| Crystal | Space group | System | Theory | Remark | Result |
|---|---|---|---|---|---|
| alpha-alumina | R-3c, no. 167 | Pt interstitial, charge -1, spin 1/2, about C1 symmetry, nucleus: O with 3 Al at 1.78 to 1.89 Å and 1 Pt at 2.24 Å, 2.24 Å from the atom with the most spin | r2SCAN on HSE06 geometries | this charge is never the stable one; in a test radical the isotropic part was over 25% off the all-electron value | isotropic ¹⁷O hyperfine constant A_iso -130 MHz; anisotropic part b of the ¹⁷O hyperfine interaction (A∥ = a_iso + 2b) -17.4 MHz |
| 4H-silicon carbide | - | Al-Al pair (Al_Si–Al_Si), 4H polytype, charge 0, spin 1, on the quasi-cubic site of Si and the quasi-cubic site of Si, about Cs symmetry, nucleus: C with 3 Si at 1.85 to 1.86 Å and 1 Al at 2.00 Å, 3.15 Å from the atom with the most spin, mean of 2 alike | r2SCAN on HSE06 geometries | the ground state is unsure; probably depends on the cell's size; in a test radical the isotropic part was over 25% off the all-electron value | ¹³C Fermi contact term a 9.75 MHz; axial component b of the carbon-13 hyperfine tensor (A∥ = a + 2b) 5.11 MHz |
| AlN (aluminum nitride) | - | Ge-Mg pair (Ge_Al–Mg_Al), most stable configuration of each charge state | DD-r2SCAN | the pair may not be bound; not checked against measurements | relaxation volume at charge -2, Fermi level at the top of the valence band 14.3 Å3; relaxation volume for q = -2, E_F at the CBM 0.3 Å3; dΔE_f/dε for (001) in-plane biaxial strain (positive in tension), q = -2, ε_F = 0 at the VBM -381 meV/%; minimum ∂E_form/∂ε over orientations, uniaxial tension along [100] with lateral relaxation, charge state -2, Fermi level at E_v -141 meV/%; strain coefficient of the formation energy (tension positive) for uniaxial loading along [100] with free lateral relaxation, most positive over orientations, charge -2, Fermi level at E_V -131 meV/% |
| m-zirconia | - | Pb replacing Zr, charge -1, spin 1/2, about C1 symmetry, nucleus: O with 2 Zr at 2.03 to 2.06 Å and 1 Pb at 2.30 Å, 2.3 Å from the atom with the most spin | DD-PBE0 on HSE06 geometries | this charge is never the stable one; the sign means little, as η is near 1 | ¹⁷O quadrupolar coupling constant C_Q 1.05 MHz |
| a-GaZnO (Ga:Zn = 5:1) | - | O atom (bonded to 2 Ga and 1 Zn; 2.49 Å from the defect) at an O vacancy holding two H (charge 0; as two H on metals; the missing O was bonded to 3 Ga; nearest metals Ga at 1.7 Å, Ga at 1.9 Å, Ga at 2.3 Å, Ga at 3.3 Å and Ga at 3.4 Å) | DFT-r2SCAN | such values missed their lab check; a learned potential made the glass | oxygen-17 quadrupolar coupling C_Q 6.06 MHz; asymmetry η_Q of the quadrupole coupling tensor 0.56 |
| the reaction SiH2I2* → SiHI2* + H* on Si-terminated tetragonal MoSi2(112) precovered with 6.5 Br per nm² | - | 1.24 nm² cell | harmonic transition-state theory on rev-vdW-DF2 | this method missed its lab check on clean surfaces' barriers; the surface itself rearranges; the layer has a lower arrangement that the search missed; the layer rearranges into a higher form than its reference, and a lower one may exist | log10 of the rate constant of the forward reaction in s⁻¹ at 200 °C -3.0; log10 of the rate constant of the forward reaction in s⁻¹ at 300 °C -0.2; log10 of the rate constant of the forward reaction in s⁻¹ at 400 °C 1.7 |
| fluorinated β-Ga2O3(010) bearing 2.9 terminal and 8.7 bridging F per square nanometre | - | surface F atom (bonded to Ga, and to Hf of the adsorbate; 0.3 Å below the adsorbate-free surface's top heavy atom; one of 3 alike) beside reacted HfCl4 (split into Cl3Hf (on F and Ga) and Cl (on Ga)), surface coverage 0.73 nm⁻² | r2SCAN ΔSCF on r2SCAN+rVV10 geometries | its lab check passed, but had no case like this; the surface is metastable, as it has a lower form; other products may be lower | BE(F 1s) relative to E_vac of the surface prior to adsorption (single-line experimental calibration) 692.42 eV |
| the aqueous cleavage of the Ga-O bond of [Ga(OH)3-OSi(OH)3]⁻ (a cluster model of a silicate of Ga) by HF | - | 3 further explicit waters, etchant at 1 mol/L, an alternative to the lowest path found, a path on which the metal first binds the new group | ωB97M-V/SMD//B3LYP-D4 | this method missed its lab check; the metal has fewer neighbors than in many solids, so may react far more easily than its film; the metal may hold too few waters; ωB97M-V's barriers on metals are below measured ones; forms with a further bridge, which can be much lower, were left out | ΔG‡ at 25 °C (maximum rise in G from the reactants or any prior minimum) 57.9 kJ/mol |
| a single Zn adatom on Mo(100) | - | - | transition-state theory on RPBE with PBEsol's prefactor | the same calculation in r2SCAN+rVV10 missed its lab check on barriers | rate constant k_hop(25 °C) per path, easiest direction 620 s⁻¹; rate constant k_hop(100 °C) per path, easiest direction 60000 s⁻¹; rate constant k_hop(250 °C) per path, easiest direction 1.1e+07 s⁻¹; rate constant k_hop(400 °C) per path, easiest direction 2e+08 s⁻¹ |
| gaseous GaH3(NH3) | - | name: amminetrihydridogallium | binary-encounter-Bethe (BEB) theory on G0W0 levels//ωB97X-D3(BJ) | not checked against measurements | total electron-impact ionization cross section at 100 eV 7.64 Å²; total electron-impact ionization cross section at 200 eV 6.19 Å²; total electron-impact ionization cross section at 500 eV 3.85 Å²; total electron-impact ionization cross section at 1000 eV 2.44 Å² |
| TaN (tantalum nitride) | P-6m2, no. 187 | Sb interstitial | optB86b-vdW on r2SCAN geometries | not checked against measurements; it pushes an atom of N off its site | Sb defect formation energy (reference: elemental bulk Sb) 14.26 eV |
| vacuum-separated HfO2 (001) slab containing 6 cation planes and constructed from the antipolar orthorhombic structure (space group Pbca) | - | indices referred to a 10.0 × 5.2 × 5.0 Å cell, clean surfaces, 2 Al substituting for Hf and 1 O vacancy per 52 Å² surface cell, dopants in the second cation layer from the surface | one-shot HSE06 on r2SCAN+rVV10 orbitals and geometries | the same calculation in r2SCAN+rVV10 missed its lab check; includes a move of the O vacancy to the surface; the doped film is only metastable with the dopants in the middle | segregation energy relative to the film center (negative = favorable) -1.088 eV per Al |
| gaseous Mg(SH) | - | name: (sulfanyl)magnesium | binary-encounter-Bethe (BEB) theory on G0W0 levels//ωB97X-D3(BJ) | not checked against measurements | k_ion (Maxwellian electrons, k_BT = 2 eV) 1e-15 m³/s; k_ion (Maxwellian electrons, k_BT = 3 eV) 5.4e-15 m³/s; k_ion (Maxwellian electrons, k_BT = 5 eV) 2.4e-14 m³/s; k_ion (Maxwellian electrons, k_BT = 10 eV) 8.9e-14 m³/s |
| α-cristobalite SiO2(101) with a surface chlorine density of 4.9 nm⁻² | - | etch step (*O)3SiCl + HCl(g) → (*O)2SiCl2 + *OH (HCl breaking the Si-O back bond), lateral cell size: 1.63 nm² | RPBE//r2SCAN+rVV10 | r2SCAN+rVV10 missed its lab check on barriers | activation barrier relative to the adsorbed reactants 1.71 eV; E(TS) − E(separated reactants) 1.92 eV; E_a (reverse) 0.55 eV; overall energy barrier (largest rise from any state to a later one) 1.92 eV |
| first transition state in aqueous cleavage of the Si-N bond of Si(OH)3-NHSi(NH2)3 (cluster model of silicon nitride) by F⁻ | - | 3 further explicit waters, etchant at 1 mol/L, associative path; at this point: Si-F forms | B3LYP-D4/C-PCM | - | Si–N distance to the leaving group 1.726 Å; absolute value of the imaginary frequency 164 1/cm; silicon–fluorine separation along the forming bond 2.182 Å; forming bond–leaving group bond angle 82 deg |
| La/V-codoped HfO2 in the antipolar Pbca phase, 9.38 cation% La and 9.38 cation% V | - | unstressed, disorder represented by a single Hf26La3V3O64 quasirandom cell | r2SCAN+rVV10 | - | O effective coordination number 3.1; mean bond distance of O to its bonded neighbours 2.097 Å |